DFT results

- aqueous conversion of [Co(C4H13N3)(H2O)3]²⁺ (octahedral, quartet, ligand bound by 3 amine N) to [Co(C4H13N3)(H2O)2]²⁺ (trigonal bipyramidal, quartet, ligand bound by 3 amine N), balanced by liquid water; ligand, in any protonation state: diethylenetriamine: LC-ωPBE-D3(BJ)/SMD//B3LYP-D4 with no outer waters (remark: not checked against measurements) ΔG⦵ at 25 °C -1.8 kJ/mol
- H-terminated Si(100)-(2×1) (one H per dimer atom), C atom (in CH3; bonded to 3 H, and to Si of the surface; one of 2 alike) of reacted InMe3 (split into CH3In (on Si) and 2 × CH3 (on Si)), at a coverage of 0.85/nm²: r2SCAN+rVV10 (remark: other products may be lower) r(C-H) 1.09 Å, C–Si bond length to the surface 1.87 Å, z coordinate relative to the highest non-hydrogen atom of the slab without adsorbate 2.8 Å
- low-density a-InGaZnO$_4$ model with ρ = 5.24 g·cm⁻³, In atom (neighbours O at 2.05, 2.10, 2.14, 2.16 and 2.58 Å; nearest metal Zn at 3.07 Å; 2.85 Å from the defect) at an O vacancy holding two H (charge +1; as one H on metal and a hydroxyl; the missing O was bonded to 1 In, 1 Ga and 1 Zn; nearest metals Ga at 1.7 Å, Zn at 2.0 Å, Zn at 2.9 Å, In at 3.0 Å and In at 3.6 Å): r²SCAN (remark: a learned potential made the glass) s contribution to the local spin moment in the PAW sphere 0.011 electrons, on-site p spin magnetisation within the PAW radius 0.002 electrons, net spin of d character in the atom's projector augmented-wave sphere 0.000 electrons
- interstitial hydrogen near the interface between amorphous Al$_2$O$_3$ and the underlying amorphous InGaZn$_4$O$_7$, within amorphous Al$_2$O$_3$, 4.5 Å off interface 1, attached to 1 O in charge state q = +1, to 2 Al in charge state q = -1, electron chemical potential at the VBM of a-InGaZn$_4$O$_7$, H$_2$ molecules as reference: HISS (remark: one site in one model; not checked against measurements) formation energy of the +1 charge state -3.59 eV, formation energy of the 0 charge state 2.49 eV, formation energy of the -1 charge state 4.95 eV
- self-localized holes in the peroxide configuration (q = +2) in an amorphous Ga-Zn-O network with 5 Ga to every 1 Zn, on atoms within a few Å of an O site at the top of the valence band, originally bonded to Ga at 1.75 Å, Ga at 1.79 Å: DD-PBE0 (remark: a learned potential made the glass; not checked against measurements, and a related check on crystals missed; one site in one model) charge-state transition level (0/+2) under the CBM 3.04 eV, charge-state transition level (0/+2) referenced to the VBM 1.61 eV
- monoclinic (P21/c) Hf0.5Zr0.5O2 with Y on 9.38% of the cation sites and P on 9.38% of the cation sites, stress-free, one quasi-random Hf13Zr13Y3P3O64 cell: r2SCAN+rVV10 (remark: not checked against measurements; a more distorted form of the stress-free monoclinic phase is lower) smallest of the three pseudocubic lattice parameters 5.122 Å, b$_{pc}$ (a$_{pc}$ ≤ b$_{pc}$ ≤ c$_{pc}$) 5.165 Å, maximum pseudocubic lattice parameter 5.363 Å
- amorphous La2Si2O7, reaction Si-O + H2O → Si-OH + H-O of one molecule with one Si-O bond, at one 1.6 Å bond picked as typical, with the attacked Si bonded to 4 O, and the leaving O to 1 Si and 2 La at angles of 124° and 134° to the bond: transition-state theory on r2SCAN+rVV10 (remark: not checked against measurements; a learned potential made the glass; other bonds change too; may be several orders of magnitude too high; the search is unsure in glasses with a metal; the highest of 3 saddles; includes the molecule's move from another atom, where it may react more easily; rough, as the saddle's unstable mode wasn't resolved; a higher saddle may lie on the way; no tunnelling or back reaction) log₁₀ k (k in s⁻¹, from the reactant complex, 25 °C) -15.3
- In$_2$O$_3$ in the amorphous state, In atom (neighbours O at 2.05, 2.13, 2.13, 2.28 and 2.28 Å; nearest metal In at 3.21 Å; 5.41 Å from the defect) at an O vacancy (charge +1; the missing O was bonded to 3 In; nearest metals In at 1.9 Å, In at 2.0 Å, In at 2.9 Å, In at 3.6 Å and In at 3.7 Å): LAK on r2SCAN geometries (remark: not checked against measurements; a learned potential made the glass; it may ionize in a larger cell; the isotropic part lacks core polarization; this form is never the stable one in HSE06) ¹¹⁵In isotropic hyperfine coupling constant 59.3 MHz, principal value of A(¹¹⁵In) with the smallest magnitude 58.1 MHz, second-strongest principal hyperfine coupling to the indium-115 nucleus 58.3 MHz, principal value of A(¹¹⁵In) with the largest magnitude 61.5 MHz
- HfO$_2$:Co (3.12 cat%) in the monoclinic P21/c phase with compensating V_O on 1.56% of sites, zero external stress, random alloy modelled by one Hf$_{31}$CoO$_{63}$ SQS: r2SCAN+rVV10 average Bader charge of Co 1.36 e, average Bader charge of Hf 2.72 e, average Bader charge of O -1.36 e
- transition state for gas-phase oxidative addition of H$_2$ to Co(CO)$_3$ to give CoH$_2$(CO)$_3$, doublet path, step 2 of 2: ωB97X-D3(BJ) interatomic distance for the H–H bond that undergoes cleavage 2.81 Å, Mayer bond order of the breaking H–H bond 0.03, Co–H distance for the shorter bond formed in the reaction 1.51 Å, bond order from Mayer analysis of the shorter Co–H bond formed on going from reactants to products 0.73, Co-H distance, longer of the reaction's new bonds 1.54 Å, MBO of the longer Co–H bond formed by the reaction 0.74
- the aqueous equilibrium [VO(C6H5O2)(OH)(H2O)2]⁺ ⇌ [VO(C6H5O2)(OH)2] + H2O + H⁺, ligand, in any protonation state: catecholate: DLPNO-CCSD(T)/CBS//B3LYP-D4 plus ωB97M-V/SMD solvation with no outer waters and a literature proton hydration energy (remark: the same calculation in ωB97M-V/SMD missed its lab check; the method's mean absolute error on like measurements is 4.4 log units) pKa (25 °C) -4.7
- gas-phase dissociation CoCl2(tmeda) → CoCl(tmeda) + Cl, tmeda: tetramethylethylenediamine: B2GP-PLYP-D3(BJ)//ωB97X-D3(BJ) (remark: not checked against measurements) bond dissociation energy at 0 K 3.99 eV
- dissociation of adsorbed IrF into adsorbed Ir and F on Ir(111): RPBE//rev-vdW-DF2 (remark: this method puts whole depositions too far uphill) ΔE of reaction with adsorbates at infinite separation 1.51 eV
- single Pt atom on freestanding graphene containing a C monovacancy at 2% biaxial tension: rev-vdW-DF2 on r2SCAN+rVV10 geometries (remark: not checked against measurements; leaving the opening costs more) ΔE‡ for passage through the sheet, relative to the landing site 2.47 eV
- substitutional Al on the Ta site in the TaC(001)/m-HfO$_2$(001)/TaC(001) metal–insulator–metal stack, outermost electrode layer at interface 1, site coordinated by 5 C + 1 O, 7.5×10¹³ cm⁻²: HSE06 (remark: one site in one model; includes another atom's leaving its site; a hybrid's energy for a metal is a doubtful reference; not checked against measurements) formation energy at the electrode's Fermi level (against fcc Al and bcc Ta) 1.88 eV
- pristine Mo(110) compared to a-SiO$_2$ with a surface OH density of 4.1 per nm², initial uptake of tricarbonyl(trimethylenemethane)ruthenium after the inhibitor (dimethylamino)trimethylsilane (100 Pa; a layer with a one-molecule gap in each cell wherever it stays), precursor pressure at the surface 10 Pa: transition-state theory on r2SCAN+rVV10 (no better than guessing on published processes) (remark: this method missed its lab check on sticking probabilities; first steps on ideal surfaces, not a film's selectivity; one patch of a glass that a learned potential made; the limits are for a further step that takes 1 s or no time; the reference surface relaxed to a lower form; the slab has a lower form; this approach missed its lab check on selectivity; uptake on Mo(110) may be too high; uptake on SiO2 is rough) minimum log10 ratio of the uptake rate on Mo(110) to that on SiO$_2$ at 250 °C 15.7, orders of magnitude by which uptake on Mo(110) is faster than on SiO$_2$ at 250 °C, upper limit 17.4
- Ru (0001), bare, reaction [C7H5O]* + Ru(tmm)(CO)3 → [C7H5O]Ru(tmm)(CO)2* + CO (Ru(tmm)(CO)3 = tricarbonyl(trimethylenemethane)ruthenium) at a full inhibitor layer of benzaldehyde (bound by benzaldehyde → C7H5O* + ½ H2; 2.5 per nm²), cell footprint 1.57 nm², gas pressure set to 10 Pa: transition-state theory on r2SCAN+rVV10 (remark: not checked against measurements; an unconfirmed saddle; with estimated vibrations) log10(net TOF / s⁻¹) at 150 °C, without competing reactions -13.3, log10(net TOF / s⁻¹) at 250 °C, without competing reactions -11.0, log10(net TOF / s⁻¹) at 350 °C, without competing reactions -9.4
- Nb_Si defect 4.9 Å beneath the Ni/Si-terminated (111) surface of NiSi, b < a < c setting: RPBE on rescaled rev-vdW-DF2 geometries (remark: the same calculation in rev-vdW-DF2 missed its lab check on pure metals) E$_{sub}$ (Nb replacing Si, solid Nb and Si as references) 1.55 eV
- reaction MoHCp(CO)* → MoH(Cp)* + CO* on Mo(110): harmonic transition-state theory on r2SCAN+rVV10//rev-vdW-DF2 (remark: the same calculation in rev-vdW-DF2 missed its lab check on barriers; only an estimate, as no saddle converged; further bonds break past the saddle) log10 of the rate constant of the forward reaction in s⁻¹ at 200 °C 3.2, log10 of the rate constant of the forward reaction in s⁻¹ at 300 °C 5.0, log10 of the rate constant of the forward reaction in s⁻¹ at 400 °C 6.3, log10 of the reverse rate constant in s⁻¹ at 300 °C, per site at unit coverages 9.5
- In-Ga-Zn oxide (amorphous, 2:2:1 metal atomic ratio), In atom (bonded to 5 O at 2.06 to 2.24 Å), non-defective cell, melt-quench realization 2: r²SCAN (remark: such values missed their lab check, which had only other elements; a learned potential made the glass) QCC C_Q for In-115 241 MHz, electric-field-gradient (EFG) asymmetry η 0.65
- 4H-SiC(0001) surface with each topmost Si atom terminated by one H atom, etch step (*C)SiH3 + H(g) → *C• + SiH4(g) (H• breaking the last Si-C back bond, from the Si side; once the site has reacted with 2 H2), A$_{cell}$ = 0.98 nm²: HSE06-D3(BJ)//r2SCAN+rVV10 (remark: not checked against measurements; may include the relief of strain in an etched pit; on the hexagonally stacked one of this polytype's two terraces; other bonds change too) ΔE (separated reactants → separated products) -1.64 eV, adsorbed product complex energy with respect to the isolated reactants -1.99 eV, desorption energy of the gas-phase product 0.35 eV
- amorphous SiO2 with 4.1 OH per nm², reaction O-H* + Mo(cht)(CO)3 → O-Mo(CO)3(cht·H)* (Mo(cht)(CO)3 = tricarbonyl(cycloheptatriene)molybdenum) at a full inhibitor layer of butylphosphonic acid (bound by BuPO3H2 + OH* → PC4H10O3* + H2O; 3.4 per nm²), 1.45 nm² cell, gas at 10 Pa: transition-state theory on r2SCAN+rVV10 (remark: not checked against measurements; an unconfirmed saddle; one patch of a glass that a learned potential made; the product can fall back, so it assumes a further step that takes 1 s; the slab has a lower form; with estimated vibrations) log10(net TOF / s⁻¹) at 150 °C, without competing reactions -28.3, log10(net TOF / s⁻¹) at 250 °C, without competing reactions -25.6, log10(net TOF / s⁻¹) at 350 °C, without competing reactions -23.8
- Nb (Im-3m), free-standing 0.67 nm thick (111) film, 7 atomic layers, 300 K, current along [1-21]: r²SCAN (remark: not checked against measurements; magnetic here, unlike the bulk, perhaps spuriously; functionals differ widely on its moments) ballistic conductance per width G/W at -0.2 eV relative to the Fermi level 5.88 G₀/nm, ballistic conductance per width G/W at -0.1 eV relative to the Fermi level 4.25 G₀/nm, ballistic conductance per width G/W at +0.1 eV relative to the Fermi level 4.71 G₀/nm, ballistic conductance per width G/W at +0.2 eV relative to the Fermi level 4.65 G₀/nm
- isolated neutral Y–Os diatomic system, lowest-lying state found, measured from the free-atom dissociation limit: scalar-relativistic r2SCAN (remark: not checked against measurements) interaction potential at an internuclear distance of 0.35 Å 10001.9 eV, interaction potential at an internuclear distance of 0.4 Å 6876.1 eV, interaction potential at an internuclear distance of 0.45 Å 4831.0 eV, interaction potential at an internuclear distance of 0.5 Å 3415.4 eV, interaction potential at an internuclear distance of 0.6 Å 1807.8 eV, interaction potential at an internuclear distance of 0.7 Å 1035.9 eV